Task: estimate the MEAM (force field) result for Pd3Ni (I4/mmm).
Answer: shear modulus (Hill average) 53.56 GPa, Young's modulus (Hill average) 146.9 GPa, elastic constant C11 231.3 GPa, elastic constant C12 172.7 GPa, elastic constant C13 169.1 GPa and elastic constant C33 234.3 GPa

Q: What does PET-OMat-S (machine-learned potential) give for Co5Pt4Ni4 (I4/m)?
A: The shear modulus (Hill average) is 91.99 GPa, the Young's modulus (Hill average) is 228.4 GPa, the elastic constant C11 is 235.2 GPa, the elastic constant C12 is 105.9 GPa, the elastic constant C13 is 105.2 GPa and the elastic constant C33 is 222.0 GPa.

Task: estimate the SevenNet-0 (machine-learned potential) result for Rh4Ni5 (I4/mmm).
Answer: shear modulus (Hill average) 64.87 GPa, Young's modulus (Hill average) 179.5 GPa, elastic constant C11 390.4 GPa, elastic constant C12 153.2 GPa, elastic constant C13 232.5 GPa and elastic constant C33 292.8 GPa

Task: estimate the EAM (force field) result for Ti5Al3 (Fmmm).
Answer: shear modulus (Hill average) 22.42 GPa, Young's modulus (Hill average) 61.59 GPa, Poisson's ratio (Hill average) 0.373, longitudinal speed of sound in a polycrystal 5.417 km/s, transverse speed of sound in a polycrystal 2.436 km/s and elastic Debye temperature 314.5 K

Task: estimate the MEAM (force field) result for V2Pt (Fmmm).
Answer: shear modulus (Hill average) 86.27 GPa, Young's modulus (Hill average) 225.5 GPa, elastic constant C11 548.4 GPa, elastic constant C12 105.2 GPa, elastic constant C13 104.9 GPa and elastic constant C33 207.2 GPa

Q: What does PBEsol give for Mg4RhNi (P4/mmm)?
A: The shear modulus (Hill average) is 43.18 GPa, the Young's modulus (Hill average) is 106.2 GPa, the elastic constant C11 is 130.7 GPa, the elastic constant C12 is 53.99 GPa, the elastic constant C13 is 48.37 GPa and the elastic constant C33 is 66.51 GPa.

Task: estimate the PET-OMat-S (machine-learned potential) result for V2Se3 (P-1) (remark: not the ground state).
Answer: shear modulus (Hill average) 38.36 GPa, Young's modulus (Hill average) 83.11 GPa, Poisson's ratio (Hill average) 0.083, longitudinal speed of sound in a polycrystal 3.761 km/s, transverse speed of sound in a polycrystal 2.536 km/s and elastic Debye temperature 309.6 K

Task: estimate the PET-MAD-S 1.6 (machine-learned potential) result for Ti3Cu3S8 (R-3m).
Answer: shear modulus (Hill average) 27.04 GPa, Young's modulus (Hill average) 73.81 GPa, elastic constant C11 139.9 GPa, elastic constant C12 62.40 GPa, elastic constant C13 66.64 GPa and elastic constant C33 147.5 GPa

Q: What does PET-OMat-S (machine-learned potential) give for Fe4Pt3Ni (P4/mmm)?
A: The shear modulus (Hill average) is 114.0 GPa, the Young's modulus (Hill average) is 287.6 GPa, the elastic constant C11 is 402.8 GPa, the elastic constant C12 is 61.20 GPa, the elastic constant C13 is 148.7 GPa and the elastic constant C33 is 292.4 GPa.

Q: What does SevenNet-0+D3(BJ) (machine-learned potential) give for TeP2O6Cl2 (P-3)?
A: The shear modulus (Hill average) is 7.53 GPa, the Young's modulus (Hill average) is 17.53 GPa, the elastic constant C11 is 23.37 GPa, the elastic constant C12 is 0.95 GPa, the elastic constant C13 is 4.74 GPa and the elastic constant C33 is 12.55 GPa.

Q: What does PET-OMat-S (machine-learned potential) give for Ba2Pd4As2BiSb (Cmcm)?
A: The shear modulus (Hill average) is 30.63 GPa, the Young's modulus (Hill average) is 79.50 GPa, the highest zone-centre vibration of the computed cell is 192.7 cm⁻¹, the energy of mixing from BaPd2AsSb and BaPd2AsBi in the I4/mmm structure is 2.717 meV/atom, the Poisson's ratio (Hill average) is 0.298 and the longitudinal speed of sound in a polycrystal is 3.613 km/s.

Q: What does r2SCAN give for Al2Se2Te (Immm)?
A: The shear modulus (Hill average) is 36.02 GPa, the Young's modulus (Hill average) is 88.22 GPa, the Poisson's ratio (Hill average) is 0.225, the longitudinal speed of sound in a polycrystal is 4.647 km/s, the transverse speed of sound in a polycrystal is 2.769 km/s and the elastic Debye temperature is 316.4 K.

Q: What does PET-OMat-S (machine-learned potential) give for Pd2Ga2Al (P-3m1)?
A: The shear modulus (Hill average) is 37.91 GPa, the Young's modulus (Hill average) is 101.8 GPa, the elastic constant C11 is 154.9 GPa, the elastic constant C12 is 78.11 GPa, the elastic constant C13 is 76.72 GPa and the elastic constant C33 is 208.3 GPa.

Q: What does PET-OMAD-S (machine-learned potential) give for Y2Zn8InGa (Immm)?
A: The shear modulus (Hill average) is 40.05 GPa, the Young's modulus (Hill average) is 103.1 GPa, the highest zone-centre vibration of the computed cell is 263.4 cm⁻¹, the energy of mixing from YZn4Ga and YZn4In in the Cmmm structure is 1.911 meV/atom, the Poisson's ratio (Hill average) is 0.287 and the longitudinal speed of sound in a polycrystal is 4.345 km/s.

Q: What does PET-OMat-S (machine-learned potential) give for SrMnF6 (R-3m)?
A: The shear modulus (Hill average) is 15.18 GPa, the Young's modulus (Hill average) is 41.65 GPa, the elastic constant C11 is 66.84 GPa, the elastic constant C12 is 49.49 GPa, the elastic constant C13 is 35.34 GPa and the elastic constant C33 is 119.7 GPa.

Q: What does Stillinger-Weber (force field) give for Cd6Zn4Se2Te5S3 (Pm)?
A: The shear modulus (Hill average) is 27.28 GPa, the Young's modulus (Hill average) is 71.00 GPa, the highest zone-centre vibration of the computed cell is 407.3 cm⁻¹, the energy of mixing from Cd3Zn2SeTe4 and Cd3Zn2SeS4 in the R3m structure is 28.91 meV/atom, the Poisson's ratio (Hill average) is 0.301 and the longitudinal speed of sound in a polycrystal is 4.165 km/s.